First-principles data

* tetragonal Ta5Si3: r2SCAN electrical resistivity along the a axis at 300 K 87 μΩ-cm, resistivity parallel to c at 300 K 57 μΩ-cm; vs experiment: resistivity 108 μΩ cm
* Y5RuCu4 (space group P4/mmm): r2SCAN electrical resistivity along the a axis at 300 K 25 μΩ-cm, resistivity parallel to c at 300 K 29 μΩ-cm